a vacant oxygen site near the boundary between the Al2O3 overlayer and indium-terminated InP(001) (3.3 Å into the amorphous Al2O3 from interface 2, the lower cation-terminated (001) face of InP against Al2O3, at a site bonded to 3 Al) was studied in TASK (remark: one site in one model; shallow levels aren't counted; a nearby site is lower; a lower state of another sort isn't counted; includes a wider rearrangement of the stack; a lower structure may be missing), where its charge state with minimum formation energy at the InP VBM equals 2 e and its stable charge state at the CBM of InP equals 0.00 e.